Simulation summary

r2SCAN predicts that GaSiO3 (I41/a, No. 88) has a magnetic moment per atom of 0.00 μ_B/atom.
r2SCAN+rVV10 predicts that InSeBr (P21/c, No. 14) has a magnetic moment per atom of 0.00 μ_B/atom.
r2SCAN+rVV10 predicts that NaAgO (I4/mmm, No. 139) has a magnetic moment per atom of 0.00 μ_B/atom.
r2SCAN+rVV10 gives Ba2GeTe2S2 (P21/m, No. 11) a magnetic moment per atom of 0.00 μ_B/atom.
r2SCAN+rVV10 gives Sr2Mn2Sb2O (P63/mmc, No. 194) a magnetic moment per atom of 0.00 μ_B/atom.
r2SCAN+rVV10 predicts that GaPSe2S2 (P222) has a magnetic moment per atom of 0.00 μ_B/atom.
HSE06 predicts that ZnAlAsSe (R3m, No. 160) has a magnetic moment per atom of 0.00 μ_B/atom.
r2SCAN predicts that MnCo5Al4 (R-3m, No. 166) (remark: the magnetic order is undecided) has a magnetic moment per atom of 0.00 μ_B/atom.
r2SCAN+rVV10 predicts that PtInGe (P4/nmm, No. 129) has a magnetic moment per atom of 0.00 μ_B/atom.
r2SCAN gives Mn6Fe7 (I4/mmm, No. 139) a magnetic moment per atom of 0.00 μ_B/atom.
r2SCAN gives CrP2Se6 (R3) a magnetic moment per atom of 0.22 μ_B/atom.
r2SCAN predicts that Pb3Cu6ZnFe2S12 (I-4, No. 82) (remark: the magnetic order is undecided) has a magnetic moment per atom of 0.32 μ_B/atom.
r2SCAN gives Gd2W2O9 (P21/c, No. 14) (remark: the magnetic order is undecided) a magnetic moment per atom of 0.00 μ_B/atom.
r2SCAN+U gives rutile CoF2 a magnetic moment per atom of 0.00 μ_B/atom.
r2SCAN predicts that NiV2O6 (P-1, No. 2) has a magnetic moment per atom of 0.00 μ_B/atom.
r2SCAN+rVV10 predicts that RuPtBe2 (Fm-3m, No. 225) has a magnetic moment per atom of 0.00 μ_B/atom.